- AlN(0001), with three F for every four top Al atoms, surface F atom (bonded to Al, and to B of the adsorbate; level with the adsorbate-free surface's top heavy atom) beside intact adsorbed BCl3, coverage 1.00 per nm²: r2SCAN+rVV10 (remark: the slab has an unscreened polarization field; a bond of the surface opens) F-Al bond distance 1.84 Å, F–B bond length to the adsorbate 1.46 Å